Simulation summary

AuPbBi (P3m1, no. 156) ((0001) biaxial strain, ε = +1%) was studied in r²SCAN, where its strain component in the direction normal to (0001) equals -1.029 %. Fe2Co2Pd3 (R3m, no. 160) ((0001) biaxial strain, ε = +0.8%) was studied in GGA-PBEsol, where its strain component in the direction normal to (0001) equals -0.750 %. Zr4NbCN4 (R3m, no. 160) ((0001) biaxial strain, ε = +3.6%) was studied in r²SCAN, where its strain component in the direction normal to (0001) equals -2.506 %. MgHg3S4 (R3m) (+2.4% biaxial strain in the (0001) plane) was studied in HSE, where its strain component in the direction normal to (0001) equals -1.912 %.